First-principles data

the gas-phase protolysis Pt(MeCp)(CH3)3 + CH3C(O)OH → Pt(CH3C(O)O)(MeCp)(CH3)2 + CH4 by ωB97X-D3(BJ) => reaction entropy at 298 K and 1 bar -44.3 J/(mol K), zero-point contribution to the reaction enthalpy -3.6 kJ/mol
gas-phase reaction MoCl5(PH3) → MoCl5 + PH3 by PBE0-D3(BJ) (remark: this method missed its lab check) => reaction entropy at 298 K and 1 bar 148 J/(mol K)